CuRuY (space group C2/m, No. 12), calcium substituting for yttrium, 1 in every 12 substituted by BEEF-vdW => density of states within about 0.4 eV of the Fermi level 0.663 states/eV per atom
AlY3C3 (space group Pmma, No. 51), oxygen substituting for carbon (next to 1 Al), 1 in every 12 substituted by DFT-r2SCAN => density of states within about 0.4 eV of the Fermi level 0.292 states/eV per atom
Ca2Au3InGa4 (space group P-4m2), Al substituting for In, 1 in 4 by DFT-PBEsol (remark: doubtful) => density of states within about 0.4 eV of the Fermi level 0.382 states/eV per atom
Ni2Pt3Fe (space group Cmmm, No. 65), neutral nickel monovacancy (site 2 of 3), 36-atom host supercell by r²SCAN+rVV10 => density of states within about 0.4 eV of the Fermi level 0.783 states/eV per atom, spin polarisation near the Fermi level -54.87 %, net spin moment of the cell 36.95 μB, largest spin moment on one atom 3.450 μB
Hf5Si3 (space group P-31m, No. 162), sodium substituting for hafnium (8-fold site), 1 in every 30 substituted by DFT-HSE06 => density of states within about 0.4 eV of the Fermi level 0.383 states/eV per atom
TaNb2CN2 (space group P3m1), neutral C vacancy (site 1 of 2), 48-atom cell by HSE03 => density of states within about 0.4 eV of the Fermi level 0.271 states/eV per atom
AgF (argentous fluoride) (space group P63/mmc, No. 194), neutral fluorine monovacancy, 36-atom host supercell by DFT-PBEsol => density of states within about 0.4 eV of the Fermi level 0.061 states/eV per atom
Ni7Si (space group Fm-3m, No. 225), indium substituting for silicon, 1 in every 4 substituted by rVV10 => density of states within about 0.4 eV of the Fermi level 1.313 states/eV per atom, net spin moment of the cell 10.96 μB, largest spin moment on one atom 0.585 μB
Ni9MoTi2 (space group P4/mmm, No. 123), neutral nickel monovacancy (site 1 of 4), 48-atom host supercell by DFT-PBEsol => density of states within about 0.4 eV of the Fermi level 0.993 states/eV per atom
WVNb2C3 (space group R3m, No. 160), neutral niobium-on-tungsten antisite, 28-atom host supercell by DFT-r2SCAN => density of states within about 0.4 eV of the Fermi level 0.372 states/eV per atom
WNb2TaS8 (space group P-6m2, No. 187), neutral tantalum monovacancy, 48-atom host supercell by r²SCAN+SOC => density of states within about 0.4 eV of the Fermi level 0.493 states/eV per atom
Sn2SiGe3 (space group I-4m2, No. 119), neutral germanium-on-tin antisite, 30-atom host supercell by rev-vdW-DF2 => density of states within about 0.4 eV of the Fermi level 0.069 states/eV per atom